Relaxed structures from a DFT study of Sn on Si's site at the Si core of the 90° Shockley partial in SiC (F-43m)

They can include metastable forms and reference structures, such as a clean host or a free molecule. Learned potentials proposed many of the starting structures, and made any amorphous part.

The defect in the dipole's cell (C288Si287Sn), relaxed in r2SCAN:
576
Lattice="15.0888 -15.1411 0.0158 16.9147 15.1411 -0.0209 0 0 12.3218" pbc="T T T"
Si 17.457 -12.286 0.011
C 12.055 -10.416 0.01
Si 13.838 -9.781 0.009
C 8.441 -7.885 0.017
Si 15.61 -7.256 0.005
C 15.648 -5.365 0.004
C 20.929 -5.382 0.006
Si 22.701 -4.785 0.022
Si 6.582 -4.705 0.008
Si 17.435 -4.735 0.003
C 22.755 -2.9 0.024
C 27.844 -2.916 0.007
C 17.545 -2.845 0
Si 2.865 -2.196 0.009
C 2.611 -0.309 0.031
C 14.305 -0.313 0.003
Si 0.807 0.321 0.004
Si 6.042 0.361 0.014
C 16.283 2.214 -0.002
C 27.268 2.157 0.005
Si 18.083 2.843 -0.006
Si 29.044 2.829 -0.007
Si 12.827 2.911 -0.001
C 18.154 4.734 0
C 23.548 4.681 0.029
C 12.868 4.775 0.005
Si 25.352 5.329 0.004
Si 14.631 5.383 0.003
Si 19.949 5.353 0.004
C 9.338 7.247 -0.004
C 14.635 7.259 0.006
C 19.962 7.251 0.002
Si 11.103 7.855 0.019
Si 16.399 7.889 0
Si 21.749 7.882 0.006
C 11.081 9.717 0.047
C 16.36 9.776 -0.004
C 21.717 9.783 -0.005
Si 12.826 10.356 0.005
Si 18.122 10.409 -0.008
C 18.023 12.298 -0.016
Si 14.469 12.908 -0.018
Si 10.92 0.548 0.125
Si 23.545 2.755 0.065
Si 24.524 -2.323 0.17
C 25.058 -0.5 0.606
Si 8.815 0.5 1.153
C 26.591 -0.493 1.316
C 9.181 -2.811 1.445
C 13.052 -12.936 1.546
Si 14.814 -12.297 1.55
C 14.739 -10.409 1.548
C 20.031 -10.368 1.53
Si 16.507 -9.773 1.547
C 11.131 -7.887 1.547
C 16.493 -7.886 1.545
C 21.776 -7.882 1.537
Si 12.932 -7.256 1.547
Si 18.263 -7.252 1.543
Si 23.546 -7.291 1.55
C 12.968 -5.352 1.547
C 18.295 -5.37 1.543
C 7.516 -5.331 1.548
Si 20.069 -4.754 1.545
Si 9.316 -4.702 1.508
Si 14.775 -4.73 1.546
C 20.154 -2.869 1.54
C 14.883 -2.837 1.548
Si 16.703 -2.204 1.539
Sn 11.246 -2.148 1.523
C 22.175 -0.381 1.489
C 16.944 -0.317 1.526
Si 18.766 0.311 1.498
Si 30.172 0.311 1.511
C 3.259 2.228 1.533
C 18.963 2.199 1.528
C 8.451 2.317 1.463
C 13.667 2.251 1.542
Si 20.795 2.803 1.533
Si 4.981 2.903 1.516
Si 15.438 2.865 1.541
Si 10.198 2.962 1.525
C 15.501 4.748 1.542
C 20.844 4.706 1.543
C 26.244 4.665 1.539
C 10.217 4.807 1.538
Si 6.697 5.402 1.507
Si 11.989 5.388 1.545
Si 17.278 5.373 1.541
C 22.656 7.24 1.549
C 17.29 7.262 1.541
Si 13.747 7.876 1.547
Si 19.068 7.891 1.54
C 13.712 9.752 1.549
C 19.034 9.786 1.536
Si 15.46 10.396 1.536
Si 20.811 10.428 1.535
C 15.367 12.281 1.524
Si 17.104 12.93 1.523
C 16.885 14.821 1.518
Si 11.132 -9.805 1.552
Si 7.529 -7.249 1.559
C 23.542 -5.444 1.559
Si 25.291 -4.837 1.625
C 3.81 -2.816 1.555
Si 21.927 -2.272 1.554
Si 26.965 -2.329 1.555
Si 5.589 -2.147 1.567
C 5.329 -0.258 1.612
C 11.791 -0.103 1.601
Si 3.476 0.343 1.563
Si 13.543 0.37 1.563
Si 26.27 2.727 1.552
Si 22.65 5.322 1.567
C 11.988 7.249 1.556
C 25.264 -2.994 1.715
C 24.385 2.107 1.656
Si 23.922 0.232 1.869
C 9.103 -0.288 2.88
Si 8.532 -2.113 3.039
C 29.277 -0.336 3.011
Si 21.344 0.268 3.019
Si 27.402 0.265 2.963
Si 7.579 2.946 3.013
C 7.58 4.801 3.042
C 15.714 -12.928 3.088
Si 17.464 -12.287 3.092
C 12.051 -10.423 3.088
C 17.396 -10.404 3.086
Si 13.836 -9.785 3.087
Si 19.15 -9.762 3.08
C 8.44 -7.887 3.096
C 13.825 -7.891 3.086
C 19.133 -7.889 3.082
Si 15.61 -7.258 3.085
Si 20.896 -7.274 3.08
Si 10.237 -7.233 3.084
C 15.649 -5.368 3.084
C 20.905 -5.417 3.084
C 10.254 -5.3 3.069
Si 22.67 -4.845 3.092
Si 12.099 -4.725 3.111
Si 17.435 -4.736 3.083
Si 6.636 -4.648 3.096
C 22.678 -3.019 3.089
C 27.847 -2.902 3.102
C 17.542 -2.848 3.08
C 6.608 -2.673 3.105
Si 2.858 -2.199 3.09
Si 14.057 -2.197 3.113
Si 19.331 -2.224 3.077
C 2.619 -0.308 3.087
C 14.313 -0.308 3.116
C 19.551 -0.335 3.057
Si 0.82 0.322 3.07
Si 16.117 0.323 3.089
Si 10.867 0.401 3.108
C 16.291 2.214 3.079
C 21.66 2.157 3.096
C 27.244 2.163 3.065
C 5.822 2.35 3.067
C 11.009 2.279 3.075
Si 18.09 2.841 3.074
Si 29.033 2.818 3.06
Si 12.793 2.869 3.079
C 12.847 4.747 3.085
C 18.16 4.736 3.079
C 23.545 4.68 3.129
Si 25.352 5.326 3.087
Si 9.341 5.406 3.075
Si 14.62 5.369 3.082
Si 19.956 5.357 3.083
C 14.628 7.249 3.085
C 9.337 7.258 3.083
C 19.973 7.262 3.08
Si 11.106 7.851 3.102
Si 16.395 7.884 3.081
Si 21.765 7.9 3.085
C 11.09 9.702 3.129
C 16.356 9.771 3.077
C 21.75 9.825 3.077
Si 12.825 10.359 3.094
Si 18.119 10.406 3.074
C 18.019 12.295 3.065
Si 14.463 12.917 3.056
C 12.253 -2.857 3.236
Si 6.012 0.499 3.214
Si 23.534 2.756 3.186
Si 24.359 -2.347 3.267
C 23.847 -0.513 3.731
Si 8.111 0.508 4.243
C 22.308 -0.501 4.405
C 26.734 -0.38 4.548
C 8.439 2.321 4.548
C 13.038 -12.939 4.622
Si 14.808 -12.303 4.627
C 14.736 -10.413 4.628
C 20.03 -10.365 4.629
Si 11.15 -9.783 4.629
Si 16.505 -9.776 4.626
C 11.141 -7.876 4.623
C 16.49 -7.89 4.625
C 21.778 -7.88 4.62
Si 12.942 -7.262 4.632
Si 18.26 -7.256 4.622
Si 23.546 -7.281 4.638
Si 7.542 -7.234 4.637
C 12.984 -5.376 4.637
C 18.291 -5.377 4.623
C 23.544 -5.427 4.645
C 7.545 -5.303 4.633
Si 20.063 -4.767 4.622
Si 9.362 -4.664 4.623
Si 14.785 -4.735 4.629
C 20.14 -2.893 4.62
C 3.793 -2.833 4.627
C 14.915 -2.845 4.639
C 9.397 -2.735 4.616
Si 21.91 -2.328 4.611
Si 26.959 -2.272 4.632
Si 16.716 -2.206 4.628
Si 5.555 -2.147 4.635
C 16.95 -0.319 4.625
Si 3.415 0.335 4.646
Si 13.443 0.343 4.648
Si 18.749 0.315 4.604
Si 30.151 0.309 4.57
C 3.253 2.228 4.621
C 13.638 2.226 4.621
C 18.952 2.205 4.618
Si 15.425 2.848 4.617
Si 20.777 2.819 4.621
Si 26.34 2.806 4.637
Si 4.978 2.908 4.619
Si 10.19 2.923 4.607
C 15.493 4.736 4.621
C 20.84 4.72 4.627
C 26.279 4.71 4.622
C 10.211 4.783 4.615
Si 22.647 5.34 4.649
Si 6.698 5.4 4.593
Si 11.982 5.377 4.628
Si 17.274 5.365 4.619
C 11.986 7.241 4.639
C 17.287 7.256 4.62
C 22.662 7.258 4.63
Si 13.746 7.87 4.627
Si 19.066 7.885 4.62
C 13.714 9.743 4.628
C 19.031 9.779 4.614
Si 15.459 10.397 4.616
Si 20.807 10.42 4.616
C 15.366 12.286 4.602
Si 17.105 12.931 4.602
C 16.886 14.823 4.584
Si 25.3 -4.825 4.684
C 25.279 -2.974 4.739
Si 11.309 -2.155 4.686
C 5.16 -0.282 4.681
C 11.578 -0.262 4.696
C 24.558 2.141 4.741
Si 24.989 0.259 4.954
C 7.826 -0.283 5.957
Si 21.518 0.26 6.049
Si 8.316 -2.138 6.094
C 19.641 -0.338 6.103
C 29.36 -0.34 6.126
Si 27.567 0.263 6.081
C 21.692 2.158 6.138
C 5.873 2.256 6.144
Si 7.587 2.934 6.101
C 7.578 4.791 6.128
C 18.023 12.298 6.147
Si 14.468 12.908 6.143
C 15.708 -12.929 6.169
Si 17.458 -12.287 6.171
C 12.055 -10.417 6.171
C 17.395 -10.4 6.167
Si 13.84 -9.785 6.172
Si 19.148 -9.744 6.162
C 8.443 -7.881 6.178
C 13.829 -7.894 6.171
C 19.138 -7.871 6.162
Si 15.612 -7.26 6.168
Si 20.907 -7.255 6.161
Si 10.242 -7.241 6.164
C 15.653 -5.369 6.169
C 20.93 -5.382 6.166
C 10.273 -5.328 6.151
Si 22.701 -4.785 6.183
Si 6.597 -4.694 6.173
Si 12.096 -4.719 6.166
Si 17.44 -4.736 6.165
C 22.756 -2.9 6.184
C 27.844 -2.916 6.168
C 6.518 -2.803 6.167
C 12.203 -2.825 6.183
C 17.554 -2.847 6.165
Si 2.865 -2.196 6.173
Si 14.045 -2.198 6.168
Si 19.347 -2.222 6.155
C 2.612 -0.309 6.192
C 14.299 -0.313 6.166
Si 0.808 0.32 6.164
Si 16.099 0.323 6.153
Si 6.05 0.361 6.176
C 16.28 2.212 6.159
C 27.268 2.157 6.166
C 11.071 2.354 6.155
Si 18.082 2.843 6.156
Si 23.545 2.757 6.226
Si 29.044 2.828 6.154
Si 12.825 2.902 6.161
C 18.154 4.734 6.162
C 23.55 4.683 6.19
C 12.866 4.768 6.167
Si 25.352 5.332 6.166
Si 9.341 5.395 6.151
Si 14.629 5.379 6.164
Si 19.95 5.355 6.166
C 9.337 7.248 6.16
C 14.634 7.257 6.167
C 19.965 7.253 6.163
Si 11.102 7.855 6.181
Si 16.398 7.888 6.161
Si 21.754 7.888 6.168
C 11.08 9.717 6.208
C 16.36 9.775 6.157
C 21.727 9.789 6.157
Si 12.826 10.356 6.167
Si 18.123 10.409 6.154
Si 24.525 -2.323 6.33
Si 10.916 0.508 6.301
C 25.058 -0.499 6.767
Si 8.815 0.506 7.325
C 26.591 -0.493 7.477
C 9.409 -2.731 7.609
C 8.448 2.32 7.626
C 13.052 -12.937 7.707
Si 14.815 -12.3 7.71
C 14.741 -10.413 7.709
C 20.03 -10.368 7.691
Si 11.133 -9.805 7.712
Si 16.508 -9.775 7.708
C 11.132 -7.887 7.707
C 16.496 -7.89 7.706
C 21.776 -7.882 7.698
Si 12.935 -7.26 7.708
Si 18.265 -7.253 7.704
Si 23.544 -7.289 7.711
Si 7.545 -7.23 7.72
C 12.973 -5.359 7.707
C 18.299 -5.372 7.704
C 23.542 -5.442 7.72
C 7.548 -5.296 7.708
Si 20.072 -4.755 7.706
Si 9.368 -4.66 7.669
Si 14.779 -4.733 7.706
C 20.159 -2.87 7.7
C 3.819 -2.813 7.716
C 14.892 -2.839 7.708
Si 21.93 -2.272 7.715
Si 26.965 -2.329 7.716
Si 16.708 -2.206 7.7
Si 5.605 -2.144 7.729
Si 11.343 -2.148 7.687
C 22.176 -0.381 7.65
C 16.943 -0.318 7.687
Si 3.478 0.343 7.723
Si 13.504 0.33 7.721
Si 18.767 0.311 7.659
Si 30.172 0.311 7.672
C 3.259 2.228 7.693
C 13.649 2.222 7.702
C 18.963 2.2 7.689
Si 26.27 2.728 7.713
Si 20.797 2.805 7.694
Si 4.981 2.903 7.676
Si 15.426 2.851 7.702
Si 10.199 2.952 7.686
C 15.495 4.738 7.703
C 20.847 4.71 7.704
C 26.245 4.667 7.7
C 10.217 4.8 7.699
Si 22.654 5.33 7.728
Si 6.696 5.402 7.668
Si 11.988 5.384 7.706
Si 17.274 5.369 7.702
C 11.987 7.246 7.718
C 17.289 7.26 7.702
C 22.666 7.253 7.71
Si 13.746 7.874 7.708
Si 19.069 7.891 7.701
C 13.711 9.75 7.709
C 19.037 9.787 7.697
Si 15.459 10.395 7.697
Si 20.817 10.431 7.696
C 15.366 12.28 7.684
Si 17.103 12.93 7.684
C 16.884 14.821 7.679
Si 25.291 -4.836 7.786
C 5.334 -0.257 7.772
C 11.758 -0.293 7.752
C 24.385 2.108 7.817
C 25.263 -2.994 7.876
Si 23.923 0.232 8.03
C 9.093 -0.275 9.054
Si 27.401 0.265 9.124
C 15.714 -12.929 9.25
C 12.052 -10.424 9.249
C 17.396 -10.404 9.248
Si 13.837 -9.79 9.246
Si 19.15 -9.762 9.242
C 13.829 -7.899 9.242
C 19.133 -7.89 9.244
Si 15.612 -7.262 9.244
Si 20.896 -7.274 9.241
Si 10.238 -7.231 9.244
C 15.654 -5.372 9.242
C 20.906 -5.417 9.246
C 10.258 -5.302 9.231
Si 12.087 -4.709 9.241
Si 17.439 -4.737 9.242
C 12.173 -2.808 9.231
C 17.55 -2.85 9.237
Si 2.856 -2.199 9.247
Si 14.037 -2.192 9.246
Si 19.336 -2.224 9.236
Si 8.601 -2.102 9.182
C 2.619 -0.307 9.246
C 19.553 -0.335 9.216
C 29.277 -0.336 9.171
Si 0.82 0.322 9.23
Si 16.11 0.324 9.246
Si 21.345 0.269 9.179
C 11.014 2.244 9.221
C 16.288 2.213 9.239
C 27.244 2.163 9.225
C 5.82 2.352 9.228
Si 18.089 2.841 9.234
Si 29.033 2.818 9.221
Si 7.576 2.948 9.174
Si 12.79 2.858 9.238
C 12.845 4.738 9.244
C 18.159 4.735 9.239
C 7.578 4.803 9.202
Si 25.353 5.328 9.247
Si 9.339 5.407 9.232
Si 14.618 5.364 9.243
Si 19.956 5.358 9.243
C 14.627 7.246 9.246
C 9.336 7.258 9.242
C 19.975 7.264 9.241
Si 16.394 7.883 9.242
Si 21.769 7.905 9.246
C 16.356 9.77 9.237
C 21.758 9.829 9.236
Si 18.119 10.406 9.234
C 18.018 12.295 9.223
Si 14.462 12.917 9.217
Si 17.464 -12.288 9.253
C 8.442 -7.883 9.257
Si 22.671 -4.844 9.253
Si 6.649 -4.637 9.254
C 22.679 -3.018 9.251
C 27.847 -2.903 9.263
C 6.638 -2.669 9.252
C 14.303 -0.307 9.271
Si 10.866 0.353 9.254
C 21.661 2.157 9.257
Si 23.534 2.758 9.346
C 23.546 4.682 9.289
Si 11.105 7.85 9.262
C 11.089 9.702 9.29
Si 12.825 10.359 9.255
Si 24.359 -2.347 9.428
Si 6.01 0.501 9.375
C 23.847 -0.513 9.892
Si 8.103 0.51 10.41
C 22.308 -0.502 10.565
C 26.734 -0.38 10.709
Si 30.151 0.308 10.731
C 8.437 2.321 10.709
C 16.886 14.823 10.744
C 13.038 -12.939 10.783
Si 14.808 -12.303 10.788
C 14.736 -10.413 10.789
C 20.029 -10.364 10.791
Si 11.15 -9.783 10.79
Si 16.505 -9.777 10.788
C 11.141 -7.876 10.783
C 16.49 -7.89 10.787
C 21.778 -7.88 10.782
Si 12.942 -7.263 10.777
Si 18.26 -7.256 10.784
Si 23.546 -7.281 10.798
Si 7.542 -7.233 10.798
C 12.984 -5.379 10.765
C 18.29 -5.377 10.785
C 23.544 -5.427 10.806
C 7.545 -5.302 10.794
Si 20.063 -4.767 10.784
Si 25.3 -4.825 10.845
Si 9.363 -4.663 10.783
Si 14.784 -4.735 10.779
C 20.141 -2.893 10.782
C 3.789 -2.834 10.779
C 14.915 -2.844 10.769
C 9.398 -2.734 10.782
Si 21.91 -2.328 10.773
Si 26.959 -2.272 10.793
Si 11.313 -2.157 10.771
Si 16.716 -2.206 10.775
Si 5.551 -2.148 10.781
C 5.155 -0.283 10.84
C 16.948 -0.319 10.78
Si 3.413 0.335 10.806
Si 13.444 0.342 10.809
Si 18.748 0.315 10.763
C 3.252 2.228 10.782
C 13.638 2.225 10.782
C 18.952 2.205 10.777
Si 15.425 2.848 10.779
Si 20.777 2.819 10.782
Si 26.34 2.806 10.798
Si 4.977 2.909 10.78
Si 10.19 2.919 10.753
C 15.493 4.736 10.782
C 20.84 4.72 10.788
C 26.279 4.71 10.782
C 10.211 4.781 10.765
Si 22.647 5.34 10.81
Si 6.698 5.4 10.754
Si 11.982 5.376 10.786
Si 17.274 5.365 10.78
C 11.985 7.24 10.798
C 17.287 7.255 10.781
C 22.662 7.258 10.791
Si 13.746 7.87 10.788
Si 19.066 7.885 10.78
C 13.714 9.743 10.788
C 19.03 9.778 10.773
Si 15.459 10.397 10.776
Si 20.806 10.42 10.773
C 15.366 12.286 10.763
Si 17.105 12.931 10.762
C 25.279 -2.974 10.901
C 11.584 -0.264 10.857
C 24.558 2.141 10.902
Si 24.99 0.259 11.115
C 7.812 -0.288 12.119
C 12.282 -2.882 12.177
Si 8.254 -2.151 12.233
Si 21.517 0.259 12.209
Si 27.567 0.263 12.242
C 15.708 -12.928 12.331
C 17.395 -10.399 12.329
Si 19.148 -9.744 12.324
C 13.825 -7.887 12.328
C 19.138 -7.871 12.324
Si 20.907 -7.255 12.323
Si 10.241 -7.242 12.325
C 10.269 -5.326 12.313
Si 12.109 -4.74 12.297
C 6.479 -2.813 12.312
Si 14.065 -2.204 12.301
Si 19.342 -2.221 12.314
C 19.639 -0.338 12.263
C 29.36 -0.34 12.287
Si 16.103 0.323 12.311
C 21.692 2.157 12.299
C 5.872 2.256 12.305
C 11.066 2.382 12.303
Si 7.587 2.934 12.262
C 7.578 4.79 12.288
Si 9.342 5.393 12.307
